Computed values

Tl2GeSe3 [P-1], point defect Ge_Se, 2i site, fractional coordinates 0.48, 0.6, 0.74, growth regime where this defect forms most readily by r2SCAN+rVV10 with HSE06 band edges (remark: further charges may be stable) -> energy of formation for net charge +4 with the electron chemical potential at the VBM 1.28 eV, energy of formation for net charge +3 with the electron chemical potential at the VBM 1.01 eV, energy of formation for net charge +2 with the electron chemical potential at the VBM 0.89 eV, energy of formation for net charge +1 with the electron chemical potential at the VBM 1.41 eV, energy of formation for net charge 0 with the electron chemical potential at the VBM 2.11 eV, energy of formation for net charge -1 with the electron chemical potential at the VBM 3.22 eV
Ba2SmOsO6 [Fm-3m], (111) surface, ending in half a plane of Sm over Ba by r2SCAN (remark: The ionisation energy lies outside the usual range, so it may be wrong; 4f levels left out) -> occupied surface-state energy relative to the VBM 0.16 eV, onset of empty surface states below the bulk CB edge 0.33 eV, average surface stress (f_xx + f_yy)/2 (positive in tension) 1.1 N/m
CuBSeS [Cc], neutral point defect v_Se, in the selenium-rich limit by r2SCAN (remark: ends as Cu on Se's site beside a vacancy of Cu) -> ΔE_f 2.52 eV
mawbyite (PbFe2(AsO4)2(OH)2), (001) surface plane, half a plane of PbO2 termination above As, from the bulk band edges by r2SCAN+U -> IP 6.99 eV
CrPSe3(001) surface [P21/m], PSe termination above 2 Se, from the bulk band edges by r2SCAN+rVV10 -> E_vac − E_CBM 4.63 eV
C15 terbium dialuminide(100) surface, half a plane of Al termination above Tb by r2SCAN -> E_surf 1.52 J m⁻²
wurtzite zinc oxide, H_i-H_i pair by HSE06 (remark: shallow levels aren't counted) -> most positive stable charge state 2 e, lower limit of the stable charge-state range 0 e
L-antimony(III) oxyfluoride(102) surface, half a plane of Sb termination above F (out of OF), O and Sb, from the bulk band edges by HSE06 -> E_vac − E_CBM 1.50 eV